DFT results

r2SCAN meta-GGA gives a neutral vacancy on the strontium sublattice in quasi-skutterudite Sr₃Rh₄Sn₁₃ [Pm3̄n, No. 223] (under strontium-rich conditions) a defect formation energy of 2.89 eV.
r2SCAN+rVV10 predicts that a neutral vacancy on the sulfur sublattice in 2H-MoS₂ (under sulfur-rich conditions) has a defect formation energy of 3.04 eV.
r2SCAN meta-GGA gives a neutral vacancy on the yttrium sublattice in delta-Y₂S₃ (in the yttrium-rich limit, 2e position at fractional coordinates 0.01, 0.25, 0.1) a defect formation energy of 8.54 eV.
r2SCAN meta-GGA gives a neutral vacancy on the tin sublattice in SnTaS₂ [P6₃/mmc, No. 194] (under tin-rich conditions) a defect formation energy of 0.38 eV.